aqueous conversion of [Cu(H2PO4)2(H2O)4] (octahedral, doublet, ligand bound by 2 phosphoryl O, protonated at phosphoryl O ×4) to [Cu(H2PO4)2(H2O)3] (square pyramidal, doublet, ligand bound by 2 phosphoryl O, protonated at phosphoryl O ×4), balanced by liquid water; ligand, in any protonation state: phosphate
functional: ωB97M-V/SMD//B3LYP-D4 with no outer waters
remark: not checked against measurements
standard Gibbs energy change at 25 °C: -3.3 kJ/mol

aqueous conversion of [Zn(C2H3N3)(H2O)5]²⁺ (octahedral, singlet, ligand bound by 1 ring N, protonated at ring N) to [Zn(C2H3N3)(H2O)4]²⁺ (trigonal bipyramidal, singlet, ligand bound by 1 ring N, protonated at ring N), balanced by liquid water; ligand, in any protonation state: 1,2,4-triazole
functional: PBE0-D3(BJ)/SMD//B3LYP-D4 with no outer waters
remark: not checked against measurements
standard Gibbs energy change at 25 °C: 9.2 kJ/mol

aqueous conversion of [NiCl4(H2O)2]²⁻ (octahedral, triplet) to [NiCl4]²⁻ (tetrahedral, triplet), balanced by liquid water
functional: ωB97M-V/SMD//B3LYP-D4 with no outer waters
remark: not checked against measurements; a species may have a lower form
standard Gibbs energy change at 25 °C: -18.3 kJ/mol

the aqueous conversion of [NbO(H3SiO4)(OH)3(H2O)]⁻ (distorted octahedral, singlet, ligand bound by 1 O, protonated at O ×3) to [NbO(H2SiO4)(OH)2(H2O)]⁻ (octahedral, singlet, ligand bound by 2 O, protonated at O ×2), balanced by liquid water; ligand, in any protonation state: silicate
functional: PBE0-D3(BJ)/SMD//B3LYP-D4 with no outer waters
remark: not checked against measurements
standard Gibbs energy change at 25 °C: 13.0 kJ/mol